With anisotropic Eliashberg theory in r²SCAN, we obtain for B2 C1 Nb2 (space group R-3m, no. 166) (spin-orbit: if heavy) an anisotropic Eliashberg Tc with the r2SCAN functional (incl. SOC correction, if any) of 12.0 K. Calculations on N4 Sc1 Ti4 (space group I4/m, no. 87) (spin-orbit: if heavy) with anisotropic Eliashberg theory in r²SCAN yield an anisotropic Eliashberg Tc with the r2SCAN functional (incl. SOC correction, if any) of 1.6 K. Calculations on H3 Li2 Pd1 (space group Immm, no. 71) (spin-orbit: if heavy) with anisotropic Eliashberg theory in r²SCAN yield an anisotropic Eliashberg Tc with the r2SCAN functional (incl. SOC correction, if any) of 20.1 K. Calculations on TiV2C3 (space group P-3m1) (spin-orbit: if heavy) with anisotropic Eliashberg theory in r²SCAN yield an anisotropic Eliashberg Tc with the r2SCAN functional (incl. SOC correction, if any) of 13.7 K. Calculations on V3BC2 (space group Cmcm) (spin-orbit: if heavy) with anisotropic Eliashberg theory in r²SCAN yield an anisotropic Eliashberg Tc with the r2SCAN functional (incl. SOC correction, if any) of 4.4 K. Calculations on H2 P1 Pd6 (space group P222_1, no. 17) with anisotropic Eliashberg theory in r²SCAN yield an anisotropic Eliashberg Tc with the r2SCAN functional (incl. SOC correction, if any) of 0.1 K. Calculations on YTc3Si2 (space group Cmcm) (spin-orbit: if heavy) with anisotropic Eliashberg theory in r²SCAN yield an anisotropic Eliashberg Tc with the r2SCAN functional (incl. SOC correction, if any) of 3.1 K. With anisotropic Eliashberg theory in r²SCAN, we obtain for N5 Sc2 Y1 Zr2 (space group R3m, no. 160) an anisotropic Eliashberg Tc with the r2SCAN functional (incl. SOC correction, if any) of 1.3 K. With anisotropic Eliashberg theory in r²SCAN, we obtain for ZnGa7 (space group Pm) (spin-orbit: if heavy) an anisotropic Eliashberg Tc with the r2SCAN functional (incl. SOC correction, if any) of 0.3 K. With anisotropic Eliashberg theory in r²SCAN, we obtain for Co2 Ni2 Si5 Zn1 (space group P-3m1, no. 164) (spin-orbit: if heavy) an anisotropic Eliashberg Tc with the r2SCAN functional (incl. SOC correction, if any) of 0.0 K. With anisotropic Eliashberg theory in r²SCAN, we obtain for ordered ScSe0.75S0.25 (space group Cmmm, no. 65) (spin-orbit: if heavy) an anisotropic Eliashberg Tc with the r2SCAN functional (incl. SOC correction, if any) of 1.8 K. With anisotropic Eliashberg theory in r²SCAN, we obtain for Ga1 In2 S4 (space group Fd-3m, no. 227) (spin-orbit: if heavy) an anisotropic Eliashberg Tc with the r2SCAN functional (incl. SOC correction, if any) of 4.7 K. With anisotropic Eliashberg theory in r²SCAN, we obtain for Ca4 Si7 Zn1 (space group P-6m2, no. 187) (spin-orbit: if heavy) an anisotropic Eliashberg Tc with the r2SCAN functional (incl. SOC correction, if any) of 13.2 K. Calculations on Cu1 Ge3 La2 (space group P-6m2, no. 187) with anisotropic Eliashberg theory in r²SCAN yield an anisotropic Eliashberg Tc with the r2SCAN functional (incl. SOC correction, if any) of 4.5 K. Calculations on As1 Mg1 Pd1 (space group F-43m, no. 216) (spin-orbit: if heavy) with anisotropic Eliashberg theory in r²SCAN yield an anisotropic Eliashberg Tc with the r2SCAN functional (incl. SOC correction, if any) of 3.1 K. Calculations on Li3 Mo2 N4 (space group R-3m, no. 166) (spin-orbit: if heavy) with anisotropic Eliashberg theory in r²SCAN yield an anisotropic Eliashberg Tc with the r2SCAN functional (incl. SOC correction, if any) of 1.0 K. With anisotropic Eliashberg theory in r²SCAN, we obtain for beta-Nb2C (space group P-31m, no. 162) an anisotropic Eliashberg Tc with the r2SCAN functional (incl. SOC correction, if any) of 0.0 K. Calculations on ordered Ba0.5Ca0.5Si2 (space group I-4m2, no. 119) (spin-orbit: if heavy) with anisotropic Eliashberg theory in r²SCAN yield an anisotropic Eliashberg Tc with the r2SCAN functional (incl. SOC correction, if any) of 0.7 K. Calculations on ordered Zr0.75Ti0.25N (space group R-3m, no. 166) with anisotropic Eliashberg theory in r²SCAN yield an anisotropic Eliashberg Tc with the r2SCAN functional (incl. SOC correction, if any) of 13.4 K. With anisotropic Eliashberg theory in r²SCAN, we obtain for B10 Mg7 O2 (space group R-3m, no. 166) (spin-orbit: if heavy) an anisotropic Eliashberg Tc with the r2SCAN functional (incl. SOC correction, if any) of 32.7 K. With anisotropic Eliashberg theory in r²SCAN, we obtain for B4 Y1 Zr1 (space group P6/mmm, no. 191) (spin-orbit: if heavy) an anisotropic Eliashberg Tc with the r2SCAN functional (incl. SOC correction, if any) of 0.0 K. Calculations on Sc1 Zr2 (space group Immm, no. 71) (spin-orbit: if heavy) with anisotropic Eliashberg theory in r²SCAN yield an anisotropic Eliashberg Tc with the r2SCAN functional (incl. SOC correction, if any) of 9.0 K. Calculations on Mo2CH (space group R-3m, no. 166) (spin-orbit: if heavy) with anisotropic Eliashberg theory in r²SCAN yield an anisotropic Eliashberg Tc with the r2SCAN functional (incl. SOC correction, if any) of 13.0 K. Calculations on Co1 Ge1 Nb4 (space group P4/mcc, no. 124) (spin-orbit: if heavy) with anisotropic Eliashberg theory in r²SCAN yield an anisotropic Eliashberg Tc with the r2SCAN functional (incl. SOC correction, if any) of 3.8 K.